Computed values

r2SCAN+U predicts that Fe2F5 (space group C2/c) has an enthalpy of formation of -2.6 eV/atom.